Calculated properties

[HISS] 4H-SiC, iron interstitial defect (Fe_i), spin-polarized, total moment 1 μB at charge state -1 and 0 μB at charge state -2 (remark: such values missed their lab check): emission width at 0 K (hole capture at charge -2) = 0.41 eV
[DD-r2SCAN] β-Si3N4 in P63/m, As on N's site, on the N site with 3 Si neighbours at a mean 1.74 Å, net spin 0 μB at charge -2 and 1 μB at charge -3 (remark: it has rearranged away from the named sites; one charge is never the lowest (negative U); such values missed their lab check): emission width at 0 K (hole capture at charge -3) = 0.45 eV